First-principles data

HSE06@PBE predicts that β-LiAlH4 (-1% axial strain in the [001] direction) has a calculated minimum direct energy gap of 4.905 eV.
PET-MAD-S 1.6+D3(BJ) (machine-learned potential) predicts that InGa6As7 (R3m, no. 160) has a V/N of 23.2 Å3/atom.
Stillinger-Weber (force field) gives Zn3SSeTe (P3m1, no. 156) an elastic constant C44 of 29.61 GPa, a polycrystalline Poisson's ratio ν (Hill average) of 0.324, a polycrystalline P-wave velocity of 5.269 km s⁻¹, a shear sound speed (polycrystalline) of 2.691 km s⁻¹ and a θD from elastic constants of 311.6 K.
PBEsol predicts that ordered Hf0.5Zr0.5O2 (P-4m2, no. 115) (uniaxially strained by +1.6% along [110], zero transverse strain) (remark: without LO-TO splitting) has a highest phonon wavenumber at q = 0 (without LO–TO splitting) of 643 cm⁻¹.